Calculations on Li4CuF6 (C2/m) with r²SCAN yield a mean atomic volume of 9.4 Å³ per atom.
Calculations on ScAlO3 perovskite (Pnma) with r²SCAN yield a shear modulus μ of 132 GPa and a modulus of elasticity in tension of 331 GPa. Measurements on it find a shear modulus of 140 GPa (perovskite, isotropic aggregate value).
Calculations on SrMg(CO3)2 (R-3) with r²SCAN yield a density ρ of 3.36 g cm⁻³, a formation energy with respect to competing phases of 10 meV/atom and a cohesive energy per atom of 5.91 eV atom⁻¹.
With r²SCAN+rVV10, we obtain for Cu(OH)F (copper hydroxyfluoride) (P212121) a magnetization M of 0.00 μB per atom.